Calculated properties

Within r²SCAN, Au3Pd2Ti (P21/m, monoclinic) is found to have a states at the Fermi level per eV per atom of its element (Ti 3d) of 1.29, a states at the Fermi level per eV per atom of its element (Pd 4d) of 0.21 and a states at the Fermi level per eV per atom of its element (Au 5d) of 0.090.